Task: estimate the PBEsol result for Ba2AlTaO6 [Fm-3m].
Answer: modulus of rigidity (Hill average) 104.9 GPa, modulus of elasticity (Hill average) 262.6 GPa, elastic constant C11 276.8 GPa, elastic constant C12 126.0 GPa and elastic constant C44 130.8 GPa